[r2SCAN+rVV10] LiGa3I4 (space group I4/mmm): distance to the next valence band = 0.51 eV
[r2SCAN+rVV10] triclinic C22H16N2O12 (space group No. 2): distance to the next valence band = 0.07 eV
[r2SCAN] monoclinic BaAg2SiF8 (space group No. 10): distance to the next valence band = 0.34 eV
[r2SCAN+rVV10] monoclinic Li3AtBr2 (space group No. 9): distance to the next valence band = 0.21 eV
[r2SCAN] monoclinic Ag3(AsF6)Br2 (space group No. 12): distance to the next valence band = 0.24 eV
[r2SCAN+rVV10] monoclinic Ba7Sb4O (space group No. 12): distance to the next valence band = 0.08 eV
[r2SCAN] KHTeOF4 (space group P21): distance to the next valence band = 0.00 eV
[r2SCAN+rVV10] monoclinic C5H8N4O4 (space group No. 9): distance to the next valence band = 0.03 eV
[r2SCAN] tetragonal erbium vanadium oxide (ErVO4) (space group No. 88): distance to the next valence band = 0.00 eV
[r2SCAN+rVV10] CsTlBeBr4 (space group P21/m): distance to the next valence band = 0.07 eV
[r2SCAN] monoclinic sodium arsenide (NaAs) (space group No. 14): distance to the next valence band = 0.10 eV
[r2SCAN+rVV10] tetragonal Cs2SnBrCl3 (space group No. 107): distance to the next valence band = 2.50 eV